DFT results

Formula  Space group  Theory  D(EF) [per eV per atom]
La4Ni2Ru  I-42d  r2SCAN  0.30
NiRh4ZnIn2  P4/mmm  r2SCAN  0.40
SrCo2Ga  R-3m  r2SCAN  0.37
Ca-Ag-Al compound CaAg2Al3  P6/mmm  r2SCAN  0.25
Sc2Mg3Ru  P4/mmm  r2SCAN  0.41
Mg-Zr-Rh compound MgZr4Rh  P4/mmm  r2SCAN  0.70
Au-Ga-Bi compound Au4GaBi5  C2/m  r²SCAN+rVV10  0.40
Sr-Au-Zn-Sn compound SrAuZn2Sn  Imm2  r2SCAN  0.41